full matrix elements in PBEsol, on HSE06's bands predicts that BeTe (F-43m) (carriers: electrons) has a μ_n computed using full matrix elements of 390 cm2/V·s.
full matrix elements in PBEsol, on HSE06's bands predicts that AgCd2AlTe4 (I-4, no. 82) (carriers: electrons) has a μ_n computed using full matrix elements of 1200 cm2/V·s.